Calculated properties

## MoNiO₃ (#148)
r2SCAN meta-GGA results
density of states within about 0.2 eV of the Fermi level: 0.299 states/eV per atom
spin polarisation near the Fermi level: 76.59 %
largest spin moment on one atom: 1.489 μB

## B₁₂Lu (#225)
r²SCAN-L results
volume: 7.9 Å³ per atom

## SeTeTi₃ (#63)
rev-vdW-DF2 results
volume: 20.5 Å³ per atom

## LuScGa2O6 (P-3)
MACE-MPA-0 (machine-learned potential) results
elastic constant C44: 110.0 GPa
Poisson's ratio (Hill average): 0.291
longitudinal speed of sound in a polycrystal: 6.486 km/s
transverse speed of sound in a polycrystal: 3.520 km/s
elastic Debye temperature: 516.0 K